Calculations on H in an interstitial position (H$_\text{i}$) in corundum-type gallium(III) oxide (with the pure elements as reservoirs) with rev-vdW-DF2 with HSE06 band edges (remark: not checked against measurements) yield a defect formation energy at mid-gap of -0.15 eV and a most stable charge state with the Fermi level at midgap of 1 e.
Calculations on Ni in an interstitial position (Ni$_\text{i}$) in greenockite (cadmium sulphide) (with the pure elements as reservoirs) with r2SCAN+rVV10 with HSE06 band edges (remark: a lower state may be missing; not checked against measurements) yield a defect formation energy at mid-gap of 1.16 eV and a most stable charge state with the Fermi level at midgap of 1 e.
With rev-vdW-DF2 with HSE06 band edges, we obtain for a substitutional Hf impurity at the Mo site (HfMo) in rhombohedral molybdenum disulphide (with the pure elements as reservoirs) (remark: not checked against measurements) a defect formation energy at mid-gap of -0.98 eV and a most stable charge state with the Fermi level at midgap of -2 e.
With rev-vdW-DF2 with HSE06 band edges, we obtain for W in an interstitial position (W$_\text{i}$) in trigonal tellurium (space group No. 152) (with the pure elements as reservoirs) (remark: an unsure finite-size correction; a lower state may be missing; not checked against measurements) a defect formation energy at mid-gap of 2.55 eV and a most stable charge state with the Fermi level at midgap of 0.00 e.
With r2SCAN with HSE06 band edges, we obtain for B in an interstitial position (B$_\text{i}$) in B-niobium(V) oxide (space group No. 15) (with the pure elements as reservoirs) (remark: a lower state may be missing; not checked against measurements) a defect formation energy at mid-gap of -4.67 eV and a most stable charge state with the Fermi level at midgap of 3 e.
Calculations on Ge on Zr's site in ZrO2 (space group P42/nmc) (with the pure elements as reservoirs) with r2SCAN with HSE06 band edges (remark: not checked against measurements) yield a defect formation energy at mid-gap of 6.21 eV and a most stable charge state with the Fermi level at midgap of 0.00 e.
Calculations on a substitutional Y impurity at the Ge site (YGe) in ordered Ge$_{0.25}$Si$_{0.75}$ (space group No. 115) (an ordered alloy, with the pure elements as reservoirs) with r2SCAN with HSE06 band edges (remark: not converged with the cell's size; not checked against measurements) yield a defect formation energy at mid-gap of 2.30 eV and a most stable charge state with the Fermi level at midgap of -1 e.
Calculations on Ti in an interstitial position (Ti$_\text{i}$) in zincblende indium arsenide (space group No. 216) (with the pure elements as reservoirs) with r2SCAN+rVV10 with HSE06 band edges (remark: a lower state may be missing; not checked against measurements) yield a defect formation energy at mid-gap of 0.33 eV and a most stable charge state with the Fermi level at midgap of 3 e.
Calculations on a substitutional Ni impurity at the Ge site (NiGe) in alpha-germanium telluride (space group No. 160) (with the pure elements as reservoirs) with rev-vdW-DF2 with HSE06 band edges (remark: not checked against measurements) yield a defect formation energy at mid-gap of 0.35 eV and a most stable charge state with the Fermi level at midgap of -2 e.
With r2SCAN with HSE06 band edges, we obtain for Ar in an interstitial position (Ar$_\text{i}$) in wurtzite aluminum nitride (with the pure elements as reservoirs) (remark: a lower state may be missing; not converged with the cell's size; not checked against measurements) a defect formation energy at mid-gap of 10.53 eV and a most stable charge state with the Fermi level at midgap of 0.00 e.
With r2SCAN with HSE06 band edges, we obtain for interstitial C in α-Si3N4 (space group P31c) (with the pure elements as reservoirs) (remark: a lower state may be missing; not checked against measurements) a defect formation energy at mid-gap of 6.39 eV and a most stable charge state with the Fermi level at midgap of 0.00 e.
Calculations on a substitutional F impurity at the Te site (FTe) in monoclinic arsenic tritelluride (on the 4i site with 3 As neighbours at a mean 2.82 Å, with the pure elements as reservoirs) with hybrid DFT (HSE06) (remark: not checked against measurements) yield a defect formation energy at mid-gap of -2.21 eV, a most stable charge state with the Fermi level at midgap of 1 e, an energy of formation for net charge +1 with the electron chemical potential at the VBM of -2.59 eV and an energy of formation for net charge -1 with the electron chemical potential at the VBM of -1.56 eV.
With rev-vdW-DF2 with HSE06 band edges, we obtain for a substitutional F impurity at the N site (FN) in Al$_3$YN$_4$ (space group No. 8) (an ordered alloy, on the 2a site with 4 Al neighbours at a mean 2.02 Å, with the pure elements as reservoirs) (remark: not checked against measurements) a defect formation energy at mid-gap of -2.38 eV and a most stable charge state with the Fermi level at midgap of 2 e.
Calculations on a substitutional W impurity at the Al site (WAl) in ordered In$_{0.125}$Al$_{0.875}$N (space group No. 8) (an ordered alloy, on the 4b site with 4 N neighbours at a mean 1.90 Å, with the pure elements as reservoirs) with hybrid DFT (HSE06) (remark: a hybrid suits this metal reservoir poorly; not checked against measurements) yield a defect formation energy at mid-gap of 4.69 eV, a most stable charge state with the Fermi level at midgap of 1 e, an energy of formation for net charge +3 with the electron chemical potential at the VBM of -1.37 eV, an energy of formation for net charge +2 with the electron chemical potential at the VBM of 0.20 eV, an energy of formation for net charge +1 with the electron chemical potential at the VBM of 2.41 eV and an energy of formation for net charge 0 with the electron chemical potential at the VBM of 6.05 eV.
With rev-vdW-DF2 with HSE06 band edges, we obtain for a substitutional As impurity at the Ge site (AsGe) in cristobalite-like germanium diselenide (space group No. 122) (with the pure elements as reservoirs) (remark: not checked against measurements) a defect formation energy at mid-gap of 1.10 eV and a most stable charge state with the Fermi level at midgap of -1 e.
Calculations on Zn in an interstitial position (Zn$_\text{i}$) in YAG (YAG) (space group No. 230) (with the pure elements as reservoirs) with hybrid DFT (HSE06) (remark: a lower state may be missing; not checked against measurements) yield a defect formation energy at mid-gap of 3.12 eV, a most stable charge state with the Fermi level at midgap of 2 e, an energy of formation for net charge +2 with the electron chemical potential at the VBM of -3.17 eV and an energy of formation for net charge 0 with the electron chemical potential at the VBM of 7.65 eV.
Calculations on a substitutional S impurity at the N site (SN) in w-indium nitride (with the pure elements as reservoirs) with hybrid DFT (HSE06) (remark: an unsure finite-size correction; not checked against measurements) yield a defect formation energy at mid-gap of -2.10 eV, a most stable charge state with the Fermi level at midgap of 1 e and an energy of formation for net charge +1 with the electron chemical potential at the VBM of -2.43 eV.
Calculations on Ni in an interstitial position (Ni$_\text{i}$) in α-calcium fluoride (with the pure elements as reservoirs) with hybrid DFT (HSE06) (remark: a lower state may be missing; a hybrid suits this metal reservoir poorly; not checked against measurements) yield a defect formation energy at mid-gap of 2.48 eV, a most stable charge state with the Fermi level at midgap of 1 e, an energy of formation for net charge +3 with the electron chemical potential at the VBM of -7.48 eV, an energy of formation for net charge +2 with the electron chemical potential at the VBM of -6.95 eV, an energy of formation for net charge +1 with the electron chemical potential at the VBM of -2.24 eV and an energy of formation for net charge 0 with the electron chemical potential at the VBM of 5.26 eV.
With hybrid DFT (HSE06), we obtain for a substitutional Cl impurity at the O site (ClO) in α-aluminum oxide (with the pure elements as reservoirs) (remark: a lower state may be missing; not checked against measurements) a defect formation energy at mid-gap of 6.20 eV, a most stable charge state with the Fermi level at midgap of 1 e and an energy of formation for net charge +1 with the electron chemical potential at the VBM of 2.14 eV.
Calculations on a K-on-Ti substitution in rutile TiO₂ (space group P4₂/mnm, no. 136) (atoms exchanged with reservoirs of the pure elements) with rev-vdW-DF2 with HSE06 band edges (remark: not converged with the cell's size; not checked against measurements) yield a defect formation energy at mid-gap of 8.37 eV and a most stable charge state with the Fermi level at midgap of -3 e.
With r2SCAN with HSE06 band edges, we obtain for La on In's site in bixbyite In2O3 (space group Ia-3) (on the 24d site with 6 O neighbours at a mean 2.19 Å, with the pure elements as reservoirs) (remark: not checked against measurements) a defect formation energy at mid-gap of -3.56 eV and a most stable charge state with the Fermi level at midgap of 0.00 e.
With rev-vdW-DF2 with HSE06 band edges, we obtain for a substitutional Re impurity at the Mo site (ReMo) in 2H-molybdenum ditelluride (space group No. 194) (with the pure elements as reservoirs) (remark: not checked against measurements) a defect formation energy at mid-gap of 1.17 eV and a most stable charge state with the Fermi level at midgap of 1 e.
With rev-vdW-DF2 with HSE06 band edges, we obtain for Na in an interstitial position (Na$_\text{i}$) in ordered Sc$_{0.125}$Al$_{0.875}$N (space group No. 8) (an ordered alloy, with the pure elements as reservoirs) (remark: a lower state may be missing; not checked against measurements) a defect formation energy at mid-gap of 3.69 eV and a most stable charge state with the Fermi level at midgap of 1 e.
Calculations on a substitutional H impurity at the Te site (HTe) in alpha-antimony(III) telluride (on the 6c site with 3 Sb neighbours at a mean 3.00 Å, with the pure elements as reservoirs) with r2SCAN+rVV10 with HSE06 band edges (remark: an unsure finite-size correction; a lower state may be missing; not checked against measurements) yield a defect formation energy at mid-gap of 1.66 eV and a most stable charge state with the Fermi level at midgap of 1 e.